First-principles data

compound	symmetry	case	functional	remark	result
layered hexagonal GaN co-doped with 16.7 cat% Ca and 16.7 cat% Sn, held flat	-	no applied stress, one SQS realization with cell contents Ga32Ca8Sn8N48	LDA	not checked against measurements	energy relative to the wurtzite phase 300.9 meV per formula unit
hexagonal La2O3	-	H-N pair (H_i–N_O), charge +1, spin 1/2, on the O site with 6 La at a mean 2.73 Å, about C1 symmetry, nucleus: La with 6 O at 2.31 to 2.79 Å and 1 N at 2.80 Å, 2.8 Å from the atom with the most spin	r2SCAN on HSE06 geometries	this charge is never the stable one; the isotropic part lacks core polarization	¹³⁹La isotropic hyperfine coupling constant 8.70 MHz; b(¹³⁹La) (A∥ = a_iso + 2b) 13.9 MHz
gaseous TaCl2(OH)	-	name: dichloro(hydroxo)tantalum	CCSD(T)//ωB97X-D3(BJ)	not checked against measurements; a ground state's spin is unsure	electron affinity (adiabatic, anion rearranged) 1.03 eV
TaSi2	P6222, hexagonal	freestanding nanowire (growth direction [0001], diameter 1 nm), 36 atoms/cell, cell formula Ta12Si24	PBEsol on rescaled r2SCAN geometries	not checked against measurements; partly reconstructed from the ideal cut	per-atom excess energy E_exc vs. bulk (0 K) 0.871 eV/atom; excess energy normalized by the nominal surface area at 0 K 2.44 J/m^2
polar Pca2₁ phase of Hf0.75Zr0.25O2 with 6.25 cat.% Ca and compensating vacancies on 3.12% of O sites	-	zero stress, one Hf23Zr7Ca2O62 SQS supercell, coherent switching path through the t-phase	r2SCAN+rVV10	not checked against measurements; the tetragonal structure is distorted	energy barrier for polarization reversal 53.4 meV per formula unit; energy difference between the reversed and initial states at fixed dopant positions 40.4 meV per formula unit; spontaneous polarization Ps (half the switched charge along c) 44.6 μC/cm2
wurtzite AlN	P63mc	Li on Al's site next to a vacancy of N, charge -2, spin 1/2, about Cs symmetry, nucleus: N with 4 Al at 1.88 to 1.92 Å, 1.92 Å from the atom with the most spin, mean of 2 alike	DD-PBE0 on HSE06 geometries	-	a_iso(¹⁴N) 16.1 MHz; dipolar hyperfine coupling T of ¹⁴N (A∥ = A_iso + 2T) 1.26 MHz; ¹⁴N nuclear quadrupole coupling constant 0.10 MHz; Voronoi atomic spin population ρ 0.030 electrons
hydroxylated wurtzite ZnO(10-10), with 3.0 terminal OH, 3.0 bridging OH and 3.0 H2O per nm²	-	etch step *Zn + *OH + HF(g) + HF(g) → *Zn-F + HF(g) + H2O(g) (HF turning OH into H2O, with a second HF as the proton's relay), in-plane cell area of 1.34 nm²	r2SCAN+rVV10	the saddle covers only a later part of the step	calculated thin-slab bandgap (transition state, surface states included) 1.78 eV
aqueous scission of the Si-Si bond in Si(OH)-Si by OH⁻ together with N(CH3)4⁺ at the corner of a 10-atom silicon cage terminated with H, a cluster model of Si (111)	-	3 additional explicit water molecules, 1 M preassociated etchant, direct pathway without adduct formation	r2SCAN-D4/SMD//B3LYP-D4	this method missed its lab check; the change with temperature is unreliable; a lower path may exist	per-bond log10 TST rate (rate in s⁻¹) for 1 M preassociated etchant at T = 80 °C 2.6
bare W(110)	-	band of the bend of CH bonded to two C and W (mixed with the C-C stretch of CH bonded to two C and W; bend of CH bonded to two C and two W; the 3rd highest in wavenumber of 7 such; one mode per cell) at the reacting site after the step aniline → NHPh* + H* (aniline dissociates at a bond to H), 1.1 nm² cell	PBEsol	not checked against measurements; the product may have lower forms	IR intensity per cell with the field normal to the surface 0.1 km/mol
Rh atom inserted into amorphous Zr2Al2O7	-	q = +2, average of the lowest-energy sites of the cells	r2SCAN	this method missed its lab check; a learned potential made the glass	d_min(Rh–X), X = any neighbouring atom 2.00 Å
interstitial Si near the interface of SiO2 on Si3N4	-	6.6 Å into the amorphous Si3N4 from interface 2, bonded to 4 N at charge +4, bonded to 1 H + 2 N + 1 Si at charge -2	HSE06	one site in one model; a metastable level; includes a wider rearrangement of the stack; its rebonding leaves an atom further out short of a bond; the defect moves or rebonds away from this site; not converged with the cell's size; this method missed its lab check; includes rebonding	vertical trap level ET − EV(a-Si3N4) for charge +3 → +4 -0.93 eV; relaxation energy after the vertical transition from charge +3 to +4 2.12 eV; ΔQ = (Σ mi ΔR_i²)^½ between charge states +4 and +3 8.3 amu^½ Å
4H-SiC	-	vacancy-Ge pair (V_Si–Ge_Si), both defects at cubic (k) sites of the Si sublattice, net magnetic moment 2 μB when the charge is -2 and 1 μB when it is -3	r2SCAN	the spin is unsure; the pair isn't bound at some charges; such energies were too low in their lab check	optical ionization energy (vertical) for electron detrapping from charge -3 0.52 eV; vertical emission energy for radiative capture of a hole by the defect in charge state -3 2.09 eV